Calculated properties

Q: What does PBEsol ΔSCF on r2SCAN+rVV10 geometries give for a surface Zn atom (bonded to 3 O, and to Cl of the adsorbate; 1.6 Å below the adsorbate-free surface's top heavy atom) beside reacted SiMe3Cl (split into C3H10OSi (with OH from the slab, with no bond to the surface) and Cl (on Zn)) on hydroxylated wurtzite ZnO(10-10) with 3.0 terminal OH, 3.0 bridging OH and 3.0 H2O per nm² (at a coverage of 0.75/nm²) (remark: its lab check passed, but had no case like this; other products may be lower)?
A: The zinc 2p3/2 core-electron binding energy shift (ΔCEBE) from the same level in the substrate is 0.58 eV.